First-principles data

Formula  Symmetry  Method  Remark  Result
TaW3  P4/mmm, No. 123  DFT (r2SCAN)  -  Ta 5d partial density of states at the Fermi level per eV per Ta atom 0.21; W 5d partial density of states at the Fermi level per eV per W atom 0.26
Li4AgNp3Se8  R-3m, No. 166  DFT (r2SCAN)  -  magnetisation μ0M 0.31 T; electron spin polarisation at εF 100 %
Rb2NaTiCl6  Immm, No. 71  r2SCAN+U+rVV10  -  total magnetic moment per atom 0.10 μB per atom
CoCr4Te8  P-3m1, No. 164  DFT (r2SCAN)  -  total magnetic moment per atom 0.90 μB per atom
La3Cu4Al4  I-43m, No. 217  DFT (r2SCAN)  -  calculated band gap 0.00 eV
CuMg30CrO32  P4/mmm, No. 123  hybrid DFT (HSE06)  -  calculated band gap 3.01 eV
La4Ru2Ag5  P2/m  DFT (r2SCAN)  -  La 5d partial density of states at the Fermi level per eV per La atom 0.65; La 4f partial density of states at the Fermi level per eV per La atom 0.064; Ru 4d partial density of states at the Fermi level per eV per Ru atom 0.57; Ag 4d partial density of states at the Fermi level per eV per Ag atom 0.041
Zr2NbMn9  R-3m  DFT (r2SCAN)  metallic, and in good metals electrons carry most of the heat  B/G 1.23; compressional wave velocity 5.05 km s⁻¹; transverse wave speed cT 3.15 km s⁻¹; Debye-averaged speed of sound 3.47 km s⁻¹; Debye temperature θD 414 K; κL,min 1.0 W/mK
Sr2FeNbO6  P4/mmm, No. 123  r2SCAN+U  -  number of electrons in occupied 3d states per Fe atom 5.6; mean energy of the filled iron 3d states measured from the valence band edge -5.60 eV; number of electrons in occupied 4d states per Nb atom 2.6; mean energy of the filled niobium 4d states measured from the valence band edge -4.61 eV; number of electrons in occupied 2p states per O atom 5.1; mean energy of the filled oxygen 2p states measured from the valence band edge -2.80 eV
Ba2Mo2F11  P32, No. 145  hybrid DFT (HSE06)  -  calculated band gap 1.62 eV
CaNi2Pd  R-3m, No. 166  DFT (r2SCAN)  -  Ni local moment 0.57 Bohr magnetons
Tb2Cu2In  P4/mbm, No. 127  DFT (r2SCAN)  -  number of electrons in occupied 5p states per In atom 2.5; barycentre of the filled part of the In 5p band referenced to the Fermi energy -2.08 eV